DFT results

Calculations on the point defect F(O) in alpha-quartz SiO2 (charge -1, atom: Si with 3 O at 1.67 to 1.74 Å, 1 F at 1.72 Å and 1 Si at 2.41 Å, 1.2 Å from the defect) with r²SCAN yield a ground-state partial charge on silicon from Bader analysis of 2.87 e and a defect-induced change in the Bader charge on silicon of -0.36 e.